DFT (r2SCAN) run on Ba3CuAu2 in Pnma finished: states at Fermi level with spin-orbit coupling = 0.68 per eV per atom
r2SCAN+rVV10 run on Ca₂LaBi₅ in I4/mmm, tetragonal finished: unscreened plasma energy of free electrons = 4.84 eV, least unscreened plasma energy over polarisations = 4.28 eV, lowest plasmon = 12.07 eV, plasmonic quality −ε1/ε2 at 633 nm = 0.29, sunlight absorbed by an opaque piece = 41 %, daylight through a 10 nm film = 30 %
DFT (r2SCAN) run on TiTa₂Ru₃ in P4/mmm, tetragonal finished: colour CIELAB (L*) = 77, colour CIELAB (a*) = 0.00, colour CIELAB (b*) = -5, colour CIELAB (C*) = 5
DFT (r2SCAN) run on Cs₃PbZn₂F₉ in P3̄m1, trigonal finished: hole mass (in the ab plane) = 1.2 m_e, hole mass (along c) = 1.3 m_e